When the Ru(0001) surface step from RuO(acac)* to Ru(acac)* + O* (acac: acetylacetonate) is calculated with rev-vdW-DF2 (remark: this method missed its lab check), the forward activation barrier from the adsorbed reactant is 0.53 eV.
We ran optB88-vdW//rev-vdW-DF2 on BCl₃* dissociation to BCl₂* + Cl* at the (111) surface of rhodium (remark: not checked against measurements) and found that its ΔEr (each adsorbed species calculated separately) is -0.69 eV.
We ran r2SCAN+rVV10 on one Ar atom in reduced-density amorphous SiO₂ (guest at the saddle point in one glass model's migration bottleneck, inside a ring with 8 Si and 8 O members, centred 2.36 Å from the nearest atom before gas insertion, tightest contact Ar to O 2.73 Å) (remark: the glass is a bond-switching model) and found that its highest harmonic frequency of the guest (host atoms fixed) is 220 cm-1 and its 2nd highest harmonic vibrational wavenumber of the guest in the rigid glass is 120 cm-1.
We ran r2SCAN-D4//ωB97X-D3(BJ) on gaseous GaMe3(C2H4) (name: (ethylene)trimethylgallium) (remark: not checked against measurements) and found that its vertical IE is 8.82 eV, its adiabatic ionization energy is 7.92 eV, its adiabatic EA is 0.58 eV and its E(neutral) − E(anion) at the anion's equilibrium geometry is 1.84 eV.
When B_In in ZB indium monoarsenide (charge q = 0, n_def = 1×10²⁰ cm⁻³) is calculated with HSE06 (partly with r2SCAN force constants) + T-matrix and Boltzmann transport (remark: the same calculation in r2SCAN missed its lab check), the lattice thermal conductivity κL at 200 K is 23.9 W/(m·K), the lattice thermal conductivity κL at 400 K is 13.2 W/(m·K) and the lattice thermal conductivity κL at 600 K is 8.91 W/(m·K).
When Mn-substituted polar orthorhombic ZrO₂ with Mn on 9.38% of cation sites and 4.69% of the O sites vacant to compensate it (unstressed, one Zr₂₉Mn₃O₆₁ SQS, uniform polarization inversion, SA-type oxygen displacement across the cation planes, Pbcm structure on the path) is calculated with LDA (remark: not checked against measurements; a more distorted form of the stress-free polar phase is lower), the energy barrier to polarisation reversal, ΔEb is 135.8 meV per formula unit, the energy of the polarization-reversed state with respect to the starting state, for a fixed dopant arrangement is 31.0 meV per formula unit and the ½ΔP on switching, c-axis component is 73.4 μC/cm2.
We ran PBE0-D3(BJ)/SMD//B3LYP-D4 on aqueous-phase scission of the silicon–oxygen bond in SiF₃-OSi(OH)₂F (a molecular model for SiO₂) by the F⁻ ion (extra explicit waters: 3, etchant: 1 M, mechanism: associative) (remark: this method missed its lab check) and found that its ΔG(separated reactants → reactant complex) at 25 °C is 4.9 kJ/mol, its free-energy difference at 25 °C (first intermediate, an adduct, minus separated reactants) is -46.2 kJ/mol, its G(TS2) − ΣG(isolated reactants) for the Si–O bond-forming step at 25 °C is -17.4 kJ/mol, its Gibbs free energy of the second intermediate (adduct) relative to the separated reactants at 25 °C is -32.3 kJ/mol, its ΔG of TS3 vs. separated reactants (Si-O bond breaking, 2 H transfers, 25 °C) is 2.9 kJ/mol and its Gibbs energy ΔG of the post-reactive complex relative to the reactants at infinite separation (25 °C) is -34.7 kJ/mol.
When the aqueous hydrolysis of the Si-N bond of Si(NHSiH₃)₃-NH₂ (Si3N4 cluster model) assisted by ethylenediamine (EDA) (extra explicit waters: 3, etchant: 1 M, mechanism: associative) is calculated with LC-ωPBE-D3(BJ)/SMD//B3LYP-D4 (remark: this method missed its lab check; ωB97M-V's Si-N barriers are far below those from measured etch rates), the effective activation Gibbs energy at 25 °C (maximum rise above the lowest preceding minimum, reactants included) is 60.0 kJ/mol and the log₁₀(k_TST/s⁻¹) per bond (25 °C, [etchant] = 1 M) is 2.3.
When a nearest-neighbor Zn_Ga–N_O pair in InGaZnO₄ (indium gallium zinc oxide) (P2/m) (Ga and Zn ordered in rows, charge +3, spin 1/2, on the O site with 1 Ga and 3 In at a mean 2.15 Å, about C1 symmetry, nucleus: Zn with 4 O at 1.88 to 2.07 Å, part of the defect, 2.74 Å from the atom with the most spin) is calculated with HSE06 (remark: the isotropic part lacks core polarization), the ⁶⁷Zn isotropic hyperfine interaction A_iso is 2.76 MHz and the axial component (A∥ − A_iso)/2 of the ⁶⁷Zn hyperfine tensor is 0.54 MHz.
When the reaction AlMe2(OiPr) → AlMe2* + OiPr* (AlMe2(OiPr) = isopropoxodimethylaluminium) on TiN(100) (clean surface) (slab cell with a surface area of 1.16 nm²) is calculated with optB88-vdW//r2SCAN+rVV10 (remark: not checked against measurements; a structure isn't fully relaxed), the reaction energy from the separated reactants to the adsorbed products is -1.20 eV.
When free-standing graphene with a single C vacancy, at 6% biaxial tension (71 atoms per periodic cell of the layer) is calculated with r2SCAN+rVV10, the work function is 4.76 eV.
We ran transition-state theory on ωB97M-V//r2SCAN+rVV10 on the reaction N-H* + Sn(NMe2)4 → N-Sn(NMe2)3* + HNMe2 (first ligand exchange) on β-Si₃N₄(0001), surface coverage 6.0 NH₂ nm⁻² and 6.0 NH nm⁻² (lateral cell area of 1.50 nm²) (remark: r2SCAN+rVV10 missed its lab check on barriers; a higher saddle may lie on the way) and found that its log10 of the rate constant in s⁻¹ from the adsorbed state at 100 °C is -1.9, its log10 of the rate constant in s⁻¹ from the adsorbed state at 200 °C is 1.3, its log10 of the rate constant in s⁻¹ from the adsorbed state at 300 °C is 3.3 and its log10 of the rate constant in s⁻¹ from the adsorbed state at 400 °C is 4.7.
We ran r2SCAN on Mo (molybdenum) (Im-3m) (uniaxial tension along [111] superimposed on a constant hydrostatic pressure of 8 GPa, other stress components relaxed, stress and strain relative to the hydrostatic state) and found that its minimum acoustic wave modulus ρv_min² (22.5% strain in tension) is 34.6 GPa.
We ran PBE0-D3(BJ) on the gas-phase reaction Si(nPr)Cl3 + H2O → Si(nPr)Cl2(OH) + HCl and found that its modulus of the imaginary harmonic frequency of the transition structure is 213 cm-1, its d(O-H) of the breaking bond in the transition state is 1.047 angstrom, its d(Si-Cl) of the breaking bond in the transition state is 2.567 angstrom, its internuclear distance of the partially formed Cl-H bond in the activated complex is 1.778 angstrom and its internuclear distance of the partially formed Si-O bond in the activated complex is 1.791 angstrom.
We ran LDA on ZnO (wurtzite), Na content 4.17% and Sc content 4.17% of cation sites (no applied stress, one SQS realization with cell contents Zn₄₄Na₂Sc₂O₄₈) (remark: not checked against measurements) and found that its longitudinal acoustic velocity along c (open circuit) is 6.38 km s⁻¹.
We ran r2SCAN on an O atom (bonded to 1 In, 1 Ga and 1 Zn; 2.80 Å from the defect) at an O vacancy holding two H (charge +2; as one H on metal and a hydroxyl; the missing O was bonded to 2 In and 2 Zn; nearest metals Zn at 1.8 Å, In at 2.1 Å, In at 2.4 Å, Zn at 3.0 Å and Ga at 3.4 Å) in amorphous In-Ga-Zn oxide (In:Ga:Zn = 1:1:2) (remark: not checked against measurements; a learned potential made the glass; without the cell's charged background, about 0.2 eV higher per unit of positive charge; with the core hole its sign may differ) and found that its initial-state O 1s core-level binding energy shift relative to the O average in the defect-free film is 0.66 eV and its O 1s binding energy shift in the initial-state approximation, relative to the same atom without the defect is 0.30 eV.